a-InGaZnO (In:Ga:Zn = 5:1:3), O atom (of a hydroxyl; neighbours Zn at 2.25 Å (which has 5 O), In at 2.33 Å (6 O), In at 2.48 Å (5 O); H at 0.969 Å; 0.97 Å from the defect) at interstitial H (charge +1; as a hydroxyl; nearest metals Zn at 2.6 Å, In at 2.8 Å, Zn at 2.8 Å, In at 2.9 Å and Ga at 3.0 Å); r²SCAN with a full core hole (remark: such values missed their lab check; a learned potential made the glass; includes a lasting rearrangement of the glass); O K-edge onset energy relative to that of the same atom in the defect-free cell 1.93 eV; centre-of-gravity shift of the O K-edge absorption spectrum with respect to the same atom in the defect-free cell 0.75 eV
amorphous-phase InGaZnO4, O atom (neighbours Zn at 1.94 Å (which has 4 O), Zn at 1.95 Å (4 O), Zn at 2.06 Å (5 O), In at 2.51 Å (6 O); 3.32 Å from the defect) at an O vacancy (charge 0; the missing O was bonded to 2 In and 2 Zn; nearest metals In at 1.7 Å, Zn at 1.8 Å, In at 2.4 Å, Ga at 3.0 Å and Zn at 3.5 Å); r²SCAN with a full core hole (remark: such values missed their lab check; a learned potential made the glass; includes a lasting rearrangement of the glass); O K-edge onset energy relative to that of the same atom in the defect-free cell -0.61 eV; centre-of-gravity shift of the O K-edge absorption spectrum with respect to the same atom in the defect-free cell -0.46 eV
a-InGaZnO (In:Ga:Zn = 4:2:3), O atom (neighbours Zn at 2.04 Å (which has 4 O), In at 2.16 Å (5 O), In at 2.25 Å (5 O), In at 2.27 Å (6 O); 2.88 Å from the defect) at an O vacancy (charge 0; the missing O was bonded to 2 In and 2 Ga; nearest metals Ga at 1.5 Å, Ga at 1.9 Å, In at 2.4 Å, In at 2.5 Å and Zn at 3.5 Å); r²SCAN with half a core hole (remark: such values missed their lab check; a learned potential made the glass; it may ionize in a larger cell); O K-edge onset energy relative to that of the same atom in the defect-free cell -0.24 eV; centre-of-gravity shift of the O K-edge absorption spectrum with respect to the same atom in the defect-free cell -0.21 eV
amorphous In-Zn oxide (In:Zn = 1:1), O atom (neighbours Zn at 2.07 Å (which has 4 O), In at 2.13 Å (5 O), In at 2.14 Å (5 O), In at 2.14 Å (5 O); 2.26 Å from the defect) at an O vacancy (charge +2; the missing O was bonded to 4 In; nearest metals In at 2.3 Å, In at 2.3 Å, In at 2.3 Å, In at 2.5 Å and In at 3.3 Å); r²SCAN with half a core hole (remark: such values missed their lab check; a learned potential made the glass; the structure isn't a minimum in HSE06; includes a lasting rearrangement of the glass); O K-edge onset energy relative to that of the same atom in the defect-free cell -0.20 eV; centre-of-gravity shift of the O K-edge absorption spectrum with respect to the same atom in the defect-free cell -0.08 eV
a-InGaZnO (In:Ga:Zn = 2:1:2), O atom (of a hydroxyl; neighbours In at 2.08 Å (which has 4 O), In at 2.15 Å (6 O); H at 0.985 Å; 0.98 Å from the defect) at interstitial H (charge +1; as a hydroxyl; nearest metals Ga at 2.4 Å, In at 2.4 Å, In at 2.7 Å, Zn at 2.8 Å and Zn at 3.0 Å); LAK with a full core hole on r²SCAN geometries (remark: such values missed their lab check; a learned potential made the glass); O K-edge onset energy relative to that of the same atom in the defect-free cell 2.65 eV; centre-of-gravity shift of the O K-edge absorption spectrum with respect to the same atom in the defect-free cell 1.00 eV
a-InGaZnO (In:Ga:Zn = 1:1:2), O atom (neighbours Ga at 1.82 Å (which has 4 O), In at 2.09 Å (5 O), In at 2.13 Å (5 O); 2.74 Å from the defect) at an O vacancy (charge +2; the missing O was bonded to 1 In and 2 Ga; nearest metals In at 2.2 Å, Ga at 3.0 Å, Ga at 3.0 Å, Zn at 3.1 Å and Ga at 3.4 Å); LAK with a full core hole on r²SCAN geometries (remark: such values missed their lab check; a learned potential made the glass); O K-edge onset energy relative to that of the same atom in the defect-free cell -0.77 eV; centre-of-gravity shift of the O K-edge absorption spectrum with respect to the same atom in the defect-free cell -0.11 eV
a-InGaZnO (In:Ga:Zn = 1:1:4), O atom (neighbours Ga at 1.90 Å (which has 4 O), Zn at 1.94 Å (4 O), Zn at 1.98 Å (3 O), Zn at 2.06 Å (4 O); 3.45 Å from the defect) at an O vacancy (charge 0; the missing O was bonded to 4 Zn; nearest metals Zn at 1.5 Å, Zn at 1.8 Å, Zn at 1.9 Å, Zn at 2.8 Å and Zn at 3.3 Å); r²SCAN with a full core hole (remark: such values missed their lab check; a learned potential made the glass); O K-edge onset energy relative to that of the same atom in the defect-free cell 0.30 eV; centre-of-gravity shift of the O K-edge absorption spectrum with respect to the same atom in the defect-free cell 0.05 eV
a-InGaZnO (In:Ga:Zn = 4:1:1), O atom (neighbours In at 2.03 Å (which has 5 O), In at 2.09 Å (5 O), In at 2.19 Å (6 O); 2.68 Å from the defect) at an O vacancy (charge +2; the missing O was bonded to 3 In and 1 Ga; nearest metals Ga at 2.1 Å, In at 2.5 Å, In at 2.5 Å, In at 2.6 Å and Zn at 2.8 Å); r²SCAN with half a core hole (remark: such values missed their lab check; a learned potential made the glass); O K-edge onset energy relative to that of the same atom in the defect-free cell -0.62 eV; centre-of-gravity shift of the O K-edge absorption spectrum with respect to the same atom in the defect-free cell -0.24 eV
a-InGaZnO (In:Ga:Zn = 2:1:1), O atom (neighbours Zn at 1.86 Å (which has 3 O), In at 2.19 Å (5 O), In at 2.28 Å (5 O), In at 2.47 Å (6 O); 3.86 Å from the defect) at an O vacancy (charge 0; the missing O was bonded to 3 In and 1 Ga; nearest metals In at 1.5 Å, In at 1.9 Å, Ga at 2.4 Å, In at 2.8 Å and Zn at 3.2 Å); LAK with a full core hole on r²SCAN geometries (remark: such values missed their lab check; a learned potential made the glass; includes a lasting rearrangement of the glass); O K-edge onset energy relative to that of the same atom in the defect-free cell 0.24 eV; centre-of-gravity shift of the O K-edge absorption spectrum with respect to the same atom in the defect-free cell -0.50 eV
amorphous In-Ga-Zn oxide (In:Ga:Zn = 10:1:1), O atom (neighbours Zn at 1.99 Å (which has 4 O), Zn at 2.07 Å (5 O), In at 2.13 Å (4 O), In at 2.16 Å (4 O); 2.43 Å from the defect) at an O vacancy (charge 0; the missing O was bonded to 4 In; nearest metals In at 2.0 Å, In at 2.0 Å, In at 2.5 Å, In at 3.0 Å and Zn at 3.4 Å); r²SCAN with a full core hole (remark: such values missed their lab check; a learned potential made the glass; it may ionize in a larger cell); O K-edge onset energy relative to that of the same atom in the defect-free cell -0.30 eV; centre-of-gravity shift of the O K-edge absorption spectrum with respect to the same atom in the defect-free cell -0.60 eV
amorphous Ga2O3, O atom (neighbours Ga at 1.85 Å (which has 4 O), Ga at 1.89 Å (5 O), Ga at 2.04 Å (5 O); 2.37 Å from the defect) at an O vacancy (charge +2; the missing O was bonded to 3 Ga; nearest metals Ga at 2.1 Å, Ga at 2.1 Å, Ga at 2.3 Å, Ga at 2.7 Å and Ga at 3.1 Å); r²SCAN with a full core hole (remark: such values missed their lab check; a learned potential made the glass); O K-edge onset energy relative to that of the same atom in the defect-free cell 0.27 eV; centre-of-gravity shift of the O K-edge absorption spectrum with respect to the same atom in the defect-free cell -0.04 eV
amorphous In-Ga-Zn oxide (In:Ga:Zn = 1:2:1), O atom (of a hydroxyl; neighbours Zn at 2.03 Å (which has 4 O), In at 2.14 Å (6 O), In at 2.44 Å (6 O); H at 0.973 Å; 0.97 Å from the defect) at interstitial H (charge +1; as a hydroxyl; nearest metals Zn at 2.4 Å, In at 2.6 Å, In at 2.6 Å, Ga at 2.9 Å and Ga at 3.0 Å); r²SCAN with a full core hole (remark: such values missed their lab check; a learned potential made the glass); O K-edge onset energy relative to that of the same atom in the defect-free cell 1.54 eV; centre-of-gravity shift of the O K-edge absorption spectrum with respect to the same atom in the defect-free cell 0.76 eV
amorphous In-Ga-Zn oxide (In:Ga:Zn = 3:1:1), O atom (neighbours In at 2.10 Å (which has 5 O), In at 2.12 Å (6 O), In at 2.12 Å (5 O); 2.23 Å from the defect) at an O vacancy (charge +2; the missing O was bonded to 3 In; nearest metals In at 2.2 Å, In at 2.2 Å, In at 2.7 Å, In at 3.4 Å and In at 3.6 Å); r²SCAN with half a core hole (remark: such values missed their lab check; a learned potential made the glass; includes a lasting rearrangement of the glass); O K-edge onset energy relative to that of the same atom in the defect-free cell 0.21 eV; centre-of-gravity shift of the O K-edge absorption spectrum with respect to the same atom in the defect-free cell -0.30 eV
amorphous In-Ga mixed oxide with a molar In-to-Ga ratio of 3:1, O atom (neighbours Ga at 1.84 Å (which has 4 O), In at 2.10 Å (6 O), In at 2.17 Å (6 O); 2.51 Å from the defect) at an O vacancy (charge 0; the missing O was bonded to 1 In and 2 Ga; nearest metals Ga at 1.5 Å, In at 1.9 Å, Ga at 2.4 Å, Ga at 2.7 Å and Ga at 3.5 Å); r²SCAN with half a core hole (remark: such values missed their lab check; a learned potential made the glass); O K-edge onset energy relative to that of the same atom in the defect-free cell -0.38 eV; centre-of-gravity shift of the O K-edge absorption spectrum with respect to the same atom in the defect-free cell -0.43 eV
a-InGaZnO (In:Ga:Zn = 3:1:2), O atom (neighbours Zn at 2.07 Å (which has 4 O), In at 2.15 Å (5 O), In at 2.20 Å (5 O), In at 2.25 Å (5 O); 3.34 Å from the defect) at an O vacancy (charge +2; the missing O was bonded to 3 In and 1 Zn; nearest metals Zn at 1.9 Å, In at 1.9 Å, In at 2.6 Å, In at 2.9 Å and In at 3.0 Å); LAK with a full core hole on r²SCAN geometries (remark: such values missed their lab check; a learned potential made the glass); O K-edge onset energy relative to that of the same atom in the defect-free cell 0.58 eV; centre-of-gravity shift of the O K-edge absorption spectrum with respect to the same atom in the defect-free cell -0.29 eV
amorphous In-Ga mixed oxide with a molar In-to-Ga ratio of 1:1, hydroxyl's O at interstitial H (charge +1); LAK with a full core hole on r²SCAN geometries (remark: such values missed their lab check; a learned potential made the glass; some sites include a lasting rearrangement of the glass); shift in the O K-edge onset energy relative to the same atom in the defect-free structure, highest value among 16 sites 2.72 eV; O K-edge onset shift std. dev. (1σ, 16 sites) 0.37 eV; shift of the onset of the O K-edge absorption (relative to the same atom without the defect, mean over the 3 sites where it's bonded to 2 In) 2.14 eV; mean shift of the O K-edge absorption onset for the 5 sites coordinated by 2 In and 1 Ga, relative to the same atom in the defect-free structure 2.09 eV; shift of the onset of the O K-edge absorption (relative to the same atom without the defect, mean over the 3 sites where it's bonded to 3 In) 2.20 eV; mean shift of the O K-edge absorption onset for the 4 sites coordinated by 1 In and 1 Ga, relative to the same atom in the defect-free structure 1.70 eV